| compound | space group | system | theory | remark | magnetization M [μB per atom] |
|---|---|---|---|---|---|
| Ti2VSi2 | P4/mbm | (100) slab, slab thickness = 12.9 Å | LDA | - | 0.07 |
| YCo2In | Pmma | (001) slab, slab thickness = 14.1 Å | r2SCAN | - | 0.83 |
| MnCo2Ni4Pt | Fmm2 | - | r2SCAN | - | 1.34 |
| Mn2CuAs2O8 | P-1 | - | PBEsol | - | 0.69 |
| CoPt | P4/nmm | (001) slab, slab thickness = 21.7 Å | LDA | - | 1.03 |
| Hf3VS4Se4 | Pm | sheet, 2 layers | r2SCAN | - | 0.09 |
| VFe2Pb3 | Cmmm | - | GAM | - | 1.07 |
| MnFeNi2 | R3m | (11-20) slab, slab thickness = 3.7 Å | PBEsol | - | 1.89 |
| Co2Ni3Cu | P4/mmm | - | MS0 | - | 0.95 |
| CsTbS2 | R-3m | - | SCAN+rVV10 | - | 1.50 |
| Mn2FeGe | F-43m | (110) slab, slab thickness = 8.0 Å | HSE06 | - | 2.48 |
| VMnRuZn | F-43m | (110) slab, slab thickness = 4.2 Å | PBEsol | doubtful | 0.58 |
| GdAu2In | Fm-3m | (110) surface, 9.8 Å film | PBEsol | - | 1.77 |
| PtPdNi2 | R-3m | (11-20) surface, 8.0 Å film | GAM | - | 0.58 |
| CaEuPBr | P2/m | - | r2SCAN | - | 1.75 |
| WIrRh | - | (010) film, about 9 Å thick (on the ordered crystal's own axes), with Co for the outermost Ir | HSE06 | - | 0.35 |
| VPtSe3Te | Pm | - | HSE06+D3(BJ) | - | 0.16 |
| UNiSb2 | P4/nmm | (100) slab, slab thickness = 8.6 Å | PBEsol+SOC | doubtful: the cells may be in different spin or electronic states, so their differences needn't come from the stated change | 0.38 |
| Mo2NbVSe8 | Pmm2 | - | BEEF-vdW | - | 0.06 |
| CsRb2Cr3Se6 | Cm | - | HSE06 | - | 0.75 |
| MnAuCuAl | F-43m | (110) slab, slab thickness = 8.6 Å | LDA | - | 0.98 |
| Fe2Co3Ni2 | R3m | (11-20) slab, slab thickness = 3.7 Å | r2SCAN+rVV10 | - | 1.93 |
| Ca2NiO4 | Fd-3m | - | PBEsol+SOC | - | 0.57 |
| W4ReS9Te | Cm | - | HSEsol | - | 0.07 |